Formula & Case & Method & d(Ti–Cl) for the bond broken by the reaction [Å] & MBO of the Ti–Cl bond that breaks in the reaction & d(Ti–Si) for the bond formed by the reaction [Å] & Ti-Si Mayer bond order (bond formed by the reaction) & d(Si–Cl) for the bond formed by the reaction [Å] & Si-Cl Mayer bond order (bond formed by the reaction) \\
\hline
reactant complex of the gas-phase insertion Ti(N(CH3)2)2Cl2 + SiCl2 → Ti(N(CH3)2)2(SiCl3)Cl & 2S+1 = 1 & ωB97X-D3(BJ) & 2.59 & 0.45 & 3.21 & 0.03 & 2.24 & 0.80 \\